DFT (r2SCAN) predicts that SiO2 (Fddd) (+1% strain applied along the [100] axis) has a calculated band gap of 6.3 eV. As measured, unstrained SiO2 (quartz, P3121) has a band gap of 9.0 eV (approximate).